Crystal  Space group  Theory  Shear elastic modulus [GPa]  Young's modulus E [GPa]
LaPd5  P6/mmm, hexagonal  DFT (PBEsol)  55  147